Computed values

r2SCAN molecular dynamics gives one impact of a neutral 15 eV Ar atom on Br/Si(100)-(2×1) (two Br per dimer, one on each atom) (incident along the normal, on a line that passes 0.93 Å from Br 2.1 Å above the top and 0.70 Å from Si at the top, slab at 0 K, depths below the host's highest atom, negative above it) (remark: one trajectory, not a mean) an E_kin of the projectile at 1.3 fs of 15.02 eV, an E_kin of the projectile at 8.9 fs of 14.97 eV, an E_kin of the projectile at 16.6 fs of 14.34 eV, an E_kin of the projectile at 24.8 fs of 10.52 eV, an E_kin of the projectile at 33.1 fs of 4.14 eV and an E_kin of the projectile at 37.8 fs of 3.90 eV. r2SCAN molecular dynamics gives one impact of a neutral 6.8 eV Xe atom on clean (111)-oriented platinum surface (incident angle 30° (0° = normal), undeflected path 1.38 Å from one Pt and 1.12 Å from a second, both in the top layer, sample at 0 K, depths referenced to the topmost host atom, negative outward) (remark: one trajectory, not a mean) an E_kin of the projectile at 123.2 fs of 2.56 eV, an E_kin of the projectile at 153.2 fs of 2.93 eV, an E_kin of the projectile at 212.2 fs of 3.43 eV, an E_kin of the projectile at 241.1 fs of 3.42 eV, an E_kin of the projectile at 270.2 fs of 3.38 eV and an E_kin of the projectile at 328.8 fs of 3.31 eV. r2SCAN molecular dynamics predicts that one impact of a neutral 15 eV Ar atom on MoS2 monolayer (incident at 90° to the surface plane, undeflected path 1.44 Å from one S and 1.89 Å from a second, both in the topmost layer, target temperature 0 K, depth increasing inward from the highest host atom) (remark: one trajectory, not a mean) has an E_kin of the projectile at 70.3 fs of 1.47 eV, an E_kin of the projectile at 88.2 fs of 4.42 eV, an E_kin of the projectile at 101.4 fs of 5.56 eV, an E_kin of the projectile at 113.9 fs of 5.77 eV and an E_kin of the projectile at 126.2 fs of 5.78 eV. r2SCAN molecular dynamics gives one impact of a neutral 48 eV Ar atom on graphite cut parallel to the (0001) plane (impact along the surface normal, target point offset 0.1 Å from the center of the largest top-layer opening, initial lateral distances 1.32 and 1.36 Å to top C atoms, substrate temperature 0 K, depths referenced to the highest host atom, positive inward) (remark: one trajectory, not a mean) an E_kin of the projectile at 57 fs of 1.10 eV, an E_kin of the projectile at 74.9 fs of 4.70 eV, an E_kin of the projectile at 86.1 fs of 6.57 eV, an E_kin of the projectile at 96.7 fs of 7.23 eV and an E_kin of the projectile at 107.6 fs of 7.33 eV. r2SCAN molecular dynamics predicts that one impact of a neutral 75 eV Ar atom on HfO2(-111) (monoclinic, clean surface) (incident along the normal, aimed at a point 0.1 Å from the highest Hf atom, on a line that passes 1.69 Å from O at the top and 0.10 Å from Hf 0.9 Å below the top, slab at 0 K, depths below the host's highest atom, negative above it) (remark: the pseudopotentials make the closest collision's repulsion too high; one trajectory, not a mean) has an E_kin of the projectile at 0.7 fs of 75.02 eV, an E_kin of the projectile at 4.1 fs of 75.04 eV, an E_kin of the projectile at 7.5 fs of 74.94 eV, an E_kin of the projectile at 10.9 fs of 73.98 eV, an E_kin of the projectile at 14.4 fs of 65.93 eV and an E_kin of the projectile at 19.3 fs of 2.62 eV. r2SCAN molecular dynamics predicts that one impact of a neutral 50 eV Ar atom on bare Cu(111) (incident along the normal, on a line that passes 0.71 Å from Cu at the top and 1.90 Å from Cu at the top, slab at 0 K, depths below the host's highest atom, negative above it) (remark: one trajectory, not a mean) has an E_kin of the projectile at 0.6 fs of 50.02 eV, an E_kin of the projectile at 4.6 fs of 50.00 eV, an E_kin of the projectile at 8.7 fs of 49.81 eV, an E_kin of the projectile at 12.8 fs of 48.90 eV, an E_kin of the projectile at 17.7 fs of 40.18 eV and an E_kin of the projectile at 20.7 fs of 21.50 eV. r2SCAN molecular dynamics predicts that one impact of a neutral 25 eV He atom on clean (100)-oriented tungsten surface (normally incident, aimed 1.27 Å from a top-layer W atom and 1.01 Å from one 1.5 Å deep, substrate temperature 0 K, depths relative to the highest substrate atom, negative above it) (remark: one trajectory, not a mean) has an E_kin of the projectile at 12.4 fs of 9.78 eV, an E_kin of the projectile at 13.7 fs of 0.62 eV, an E_kin of the projectile at 19 fs of 11.25 eV, an E_kin of the projectile at 23.5 fs of 20.31 eV, an E_kin of the projectile at 27.6 fs of 21.21 eV and an E_kin of the projectile at 31.7 fs of 21.42 eV.